Computed values

Q: What does r²SCAN+rVV10 give for trimethylaluminium adsorbed on bare (0001) face of ruthenium (1.01 nm² supercell)?
A: The change in surface dipole moment per simulation cell upon adsorption (positive when its positive end faces outward) is 0.57 e Å, the work function change ΔΦ on adsorption is -1.05 eV, the ΔE_ZPE of adsorption is 0.01 eV and the harmonic adsorption entropy at 250 °C and 1 bar is -210 J/(mol K).

Q: What does HSE06 give for antisite Si on the Hf sublattice (Si_Hf) in zircon-type hafnium orthosilicate (charge +2, spin 1, about C1 symmetry, nucleus: Si with 4 O at 1.57 to 1.67 Å, 3.29 Å from the atom with the most spin) (remark: a lower, rearranged state exists; the isotropic part lacks core polarization)?
A: The ²⁹Si principal hyperfine coupling constant (smallest in magnitude) is 13.5 MHz, the intermediate-magnitude principal value of the ²⁹Si hyperfine tensor is 14.2 MHz and the ²⁹Si A-tensor eigenvalue of greatest magnitude is 15.0 MHz.

Task: estimate the r2SCAN result for the V_O+H complex in a-InZnO with In:Zn = 2:1 (charge state 0, H bonded to Zn (1.72 Å) and In (1.87 Å), closest O 2.65 Å away from H) (remark: a learned potential made the glass).
Answer: Bader charge of H -0.38 e

Q: What does r²SCAN+rVV10//rev-vdW-DF2 give for the reaction RhO(CH2CHCH2)* → Rh(CH2CHCH2)* + O* on Rh(111) (remark: the same calculation in rev-vdW-DF2 missed its lab check; the slab's lower magnetic state isn't used)?
A: The activation barrier relative to the adsorbed reactant is 0.15 eV.

Q: What does RPBE//r²SCAN+rVV10 give for the reaction Hf(OCH3)3* + CH3OH(g) → Hf(OCH3)4* + H* (on O) at a top Hf atom (originally bonded to 5 O) on clean a-HfO2 (1.19 nm² surface cell) (remark: not checked against measurements; a state may be metastable; one patch of a glass that a learned potential made)?
A: The ΔE_uptake of the ligand is 0.24 eV.

Task: estimate the r²SCAN+rVV10 result for the reaction O-H* + Ti(NMe2)4 → O-Ti(NMe2)3* + HNMe2 (first ligand exchange) on a-InGaZnO4 surface, OH coverage 6.9 nm⁻² (1.16 nm² surface cell) (remark: this method missed its lab check on barriers; a barrierless path may exist; one patch of a glass that a learned potential made; other bonds change too).
Answer: E_act, measured from the start of the reaction coordinate 0.00 eV, energy of the transition state above the separated reactants -2.10 eV, backward barrier from the adsorbed products 0.81 eV and overall reaction barrier, maximum energy rise from any state to a subsequent state, including product desorption 0.61 eV

Task: estimate the PBEsol result for Cu3AsS4 in P-43m (r2SCAN structure).
Answer: Sharvin conductance per unit area through the (001) plane 0.217 ×10¹⁵ S/m², Sharvin conductance per unit area through the (110) plane 0.219 ×10¹⁵ S/m² and Sharvin conductance per unit area through the (111) plane 0.215 ×10¹⁵ S/m²

Q: What does r2SCAN give for Sn on Si's site next to interstitial H in diamond cubic Si in Fd-3m (net spin 1 μB at charge 0 and 0 μB at charge -1) (remark: one charge is never the lowest (negative U); such barriers missed their lab check, and real ones can be far lower)?
A: The Marcus barrier for electron capture in charge state 0 is 0.28 eV and the Marcus-theory energy barrier to hole capture, initial charge -1 is 0.24 eV.

Q: What does r²SCAN-D4//ωB97X-D3(BJ) give for the gas-phase dissociative ionization e⁻ + 4-MeC6H4NH2 → C6H6N (SMILES Nc1cc[c]cc1) + CH3⁺ + 2 e⁻ (parent molecule: 4-methylaniline)?
A: The thermochemical threshold at 0 K is 14.21 eV.

Task: estimate the r²SCAN + Boltzmann transport result for CsCl-type IrAl(110) with one S adatom per surface cell (surface cell area 101 Å²) (remark: this method missed its lab check on pure metals; a wider cell would probably scatter more).
Answer: complement of the specularity parameter, 1 - p (0 for specular scattering) 0.329, resistivity increase due to surface scattering times film thickness, per surface, for thick films, averaged over the direction of current flow 14.30 μΩ cm nm, (ρ − ρ_bulk)·d per surface of a thick film, current parallel to [001] 7.12 μΩ cm nm, (ρ − ρ_bulk)·d per surface of a thick film, current parallel to [1-10] 21.25 μΩ cm nm, diffuse scattering cross-section per defect, σ_diff 8.2 Å² and increase in ρt over the clean surface, normalized to 1 defect per nm² 3.55 μΩ cm nm

Q: What does ωB97M-V//ωB97X-D3(BJ) give for the product complex of the gas-phase silylation Mo(CH2CHCH2)Cp(CO)2 + SiH4 → Mo(CH2CHCH2)(SiH3)(CO)2 + CpH (singlet) (remark: not checked against measurements)?
A: The ΔH(298 K) relative to separated reactants is 97.1 kJ/mol.

Task: estimate the PBEsol result for rutile TiO2 with 1 Y for Ti and 1 interstitial H in 8 formula units (lowest arrangement found, stress-free, space group P1, the ideal rutile cell's axes a ≤ b) (remark: not checked against measurements).
Answer: a 4.646 Å, lattice parameter b 4.772 Å, c-axis length 3.015 Å, volume per formula unit 33.36 Å^3 and max(abs(α − 90°), abs(β − 90°), abs(γ − 90°)) 3.4 degrees

Q: What does r2SCAN give for an O atom (bonded to 2 In and 1 Zn; 3.57 Å from the defect) at interstitial H (charge +1; as a hydroxyl; nearest metals In at 2.5 Å, In at 2.6 Å, Zn at 2.7 Å, In at 2.8 Å and Zn at 2.8 Å) in amorphous In-Ga-Zn oxide (In:Ga:Zn = 1:1:2) (remark: such values missed their lab check; a learned potential made the glass)?
A: The C_Q(¹⁷O) is 6.16 MHz and the asymmetry parameter η of the electric field gradient tensor is 0.12.

Task: estimate the DD-PBE0 on HSE06 geometries result for the vacancy–Si complex (V_Al–Si_Al) in α-aluminum oxide (charge 0, spin 1, about C1 symmetry, nucleus: O with 3 Al at 1.87 to 1.94 Å, with the most spin, mean of 2 alike).
Answer: ¹⁷O isotropic hyperfine coupling constant -28.8 MHz, ¹⁷O anisotropic HFCC A_aniso (A∥ = A_iso + 2A_aniso) -63.8 MHz, CQ(¹⁷O) -13.9 MHz and spin density integrated over the atom's Voronoi cell 0.826 electrons

Q: What does harmonic transition-state theory on RPBE//rev-vdW-DF2 give for splitting of chemisorbed SiBrI2 into adsorbed SiBrI and an iodine adatom on Si-terminated TaSi2(10-12) (remark: the surface itself rearranges)?
A: The log10 of the reverse rate constant in s⁻¹ at 300 °C, per site at unit coverages is 10.0.

Q: What does r2SCAN give for Hf0.25Zr0.75O2 (Pca2₁) (cell and ions relaxed to zero stress, single Zr24Hf8O64 SQS cell)?
A: The lattice constant a is 5.276 Å, the lattice constant b is 5.061 Å and the unit-cell parameter c is 5.088 Å.